r2SCAN+rVV10 predicts that La,H-codoped monoclinic ZrO$_{2}$ (P21/c) with La on 3.12% of cation sites and H on 1.56% of anion sites (stress-free, one quasi-random Zr31LaO63H cell) has an effective coordination number of La of 6.7, a mean bond distance of La to its bonded neighbours of 2.336 Å, an effective coordination number of Zr of 6.7, a mean bond distance of Zr to its bonded neighbours of 2.142 Å, an effective coordination number of O of 3.4 and a mean bond distance of O to its bonded neighbours of 2.146 Å. HSE gives an O vacancy decorated with NH near the interface of amorphous La$_{2}$O$_{3}$ on amorphous SiO$_{2}$ (1.8 Å into the amorphous La2O3 from interface 1) (remark: one site in one model; the defect moves or rebonds away from this site; a lower structure may be missing; not checked against measurements) a NH binding energy E$_{b}$ (vs. free radical, positive = bound, E$_{F}$ at a-La$_{2}$O$_{3}$ midgap) of 2.50 eV. GGA-PBEsol predicts that perovskite-structured PbTiO$_{3}$ ((110) film at -2% biaxial strain, space group Pm, pseudocubic axes a ≤ b) (remark: not checked against measurements; the cell is polar, so this may be a frozen ferroelectric's response) has a P$_{ion}$ (formal charges) of 49.0 μC cm⁻². rev-vdW-DF2 gives the adsorbate cyclo[CCCHCHCHCH] on a Ti$_{5}$Si$_{3}$(0001) slab with Si and Ti both in the terminating layer (remark: the program warned about an electronic state) a shortest adsorbate-to-substrate C–Ti bond distance of 2.14 Å, a shortest adsorbate-to-substrate C–Si bond distance of 1.98 Å and a d$_{max}$(C-C) within the adsorbate of 1.44 Å. collision-limit rate theory on ωB97M-V//ωB97X-D3(BJ) predicts that the gas-phase protolysis TaH3F2 + H2 → TaH4F + HF (remark: this method missed its lab check on rates; no saddle was found, and the real rate may be far lower) has a log₁₀ of the upper-bound fraction of reactive collisions at 100 °C (infinite-pressure limit) of -29.2, a log₁₀ of the upper-bound fraction of reactive collisions at 200 °C (infinite-pressure limit) of -22.8, a log₁₀ of the upper-bound fraction of reactive collisions at 300 °C (infinite-pressure limit) of -18.6 and a log₁₀ of the upper-bound fraction of reactive collisions at 400 °C (infinite-pressure limit) of -15.6. r²SCAN predicts that an O atom (bonded to 1 In and 4 Zn; 3.12 Å from the defect) at an O vacancy with one H 3.8 Å away (charge -1; as H on metal; the missing O was bonded to 1 In, 1 Ga and 2 Zn; the metals nearest to the vacant site are Zn at 1.6 Å, In at 1.6 Å, Zn at 2.1 Å, Zn at 2.4 Å and Ga at 2.9 Å) in amorphous 1:1:4 indium-gallium-zinc oxide (remark: such values missed their lab check; a learned potential made the glass; it may ionize in a larger cell; metals trap two of the electrons, and in HSE06 such forms are almost never as stable as charge +1) has an electric quadrupole coupling constant C_Q of the O-17 nucleus of -2.50 MHz and a η (EFG) of 0.26. r2SCAN ΔSCF on r2SCAN+rVV10 geometries predicts that a Cl atom (bonded to Al) of intact adsorbed AlCl3 on bare W(110) (coverage 0.88 per nm²) (remark: not checked against measurements; at best metastable, as a reacted form is lower; a charge-transfer final state, so the main line may lie higher) has a Cl 2p3/2 binding energy shift relative to Cl bonded to Al in gas-phase AlCl$_{3}$ (work function of the adsorbate-free surface added) of -2.97 eV and an electronic relaxation part of the work-function-corrected chlorine 2p3/2 XPS shift vs. Cl attached to Al in AlCl$_{3}$ vapour (Φ of the adsorbate-free surface added) of -2.14 eV. RPBE gives Sb-doped Σ5 (310)[001] symmetric tilt grain boundary of bcc Mo (one solute atom per 0.78 nm²) (remark: only its sign in r2SCAN was checked against measurements) a ΔW$_{sep}$ per solute atom (Rice-Wang), solute at the most stable site of either fracture surface, negative for embrittlement of -2.46 eV. RPBE predicts that diffusion of the interstitial H along the coincidence interface of Si-terminated NiSi2(111) with Ta-terminated WC-type TaN(0001) (matched at 7:12 surface cells, rotated by 10.9°, TaN strained by -1% and -1%) (remark: the same calculation in r2SCAN missed its lab check; an idealized interface) has an activation energy for migration along [$\bar{1}$01] of 1.09 eV, an activation energy for migration along [1$\bar{2}$1] of 1.09 eV, a lowest-direction migration energy relative to bulk of 0.91 eV and a migration barrier in the easiest direction minus the bulk's, plus the segregation energy of -0.83 eV. G0W0@ωB97X-D3(BJ)//ωB97X-D3(BJ) gives gaseous Ni(CO)2(OH2) (name: aquadicarbonylnickel) (remark: not checked against measurements) a binding energy of occupied level 13, counted from the highest, with levels of like energy grouped of 34.0 eV. r2SCAN+rVV10 predicts that wurtzite ZnO with Sn on 4.17% of the cation sites and compensating vacancies on 4.17% of the cation sites (stress-free, one quasi-random Zn44Sn2O48 cell, lowest unconstrained path found for polarization reversal in 48 formula units) has a transition-state cell volume normalised by the number of cation sites of 24.02 Å^3, a c/a ratio at the saddle point of 1.577 and a computed band gap (at the transition state) of 0.96 eV. GGA-PBEsol predicts that a suspended (111)-oriented film, 1.4 nm in thickness, of nickel (Fm$\bar{3}$m) (7 atomic layers, 300 K, current along [10-1]) (remark: not checked against measurements) has a G$_{ball}$/W of 29.2 G₀/nm, a ballistic conductance per unit cross-sectional area of 1.62 ×10¹⁵ S/m², a ballistic conductance per unit area normalised by its bulk value of 0.850, a conductivity relative to bulk at the same constant relaxation time of 0.825 and a percentage of ballistic conductance carried by majority-spin electrons of 32 %.